## uncovered Mo(110) surface, reaction F* + SiF3* → SiF4 (ligand's removal by a reducing agent's fragment; following SiF4 → SiF3* + F*; the grafted Si is bonded to three Mo of the surface), 1.12 nm² cell
transition-state theory on RPBE//r2SCAN+rVV10 results
remark: not checked against measurements; a higher saddle may lie on the way; the products lie above the transition state
log10 of the rate constant of crossing the barrier in s⁻¹ (100 °C): 2.2
log10 of the rate constant of crossing the barrier in s⁻¹ (200 °C): 4.3
log10 of the rate constant of crossing the barrier in s⁻¹ (300 °C): 5.6
log10 of the rate constant of crossing the barrier in s⁻¹ (400 °C): 6.6

## interstitial H at the coincidence interface of Pnma NiSi(010) with Ta-terminated WC-type TaN(0001), one solute atom per 1.42 nm², matched at 5:19 surface cells, rotated by 7.4°, TaN strained by 3.5% and -3%
RPBE results
remark: the same calculation in r2SCAN missed its lab check; an idealized interface, with no sites tried inside the TaN; the conductor would break within itself first
Rice-Wang change in the work of separation per solute atom (negative if embrittling) (solute on the TaN fracture surface): -1.14 eV

## wurtzite AlN with Zn on 25% of the cation sites and Ti on 25% of the cation sites, stress-free, one quasi-random Al24Zn12Ti12N48 cell
DFT-LDA results
longitudinal sound speed along c at open circuit: 8.17 km/s

## gas-phase EI fragmentation pathway WF3Cl + e⁻ → WF2Cl + F⁺ + 2e⁻
r2SCAN-D4//ωB97X-D3(BJ) results
remark: not checked against measurements; a ground state's spin is unsure
thermochemical threshold energy at 0 K: 22.83 eV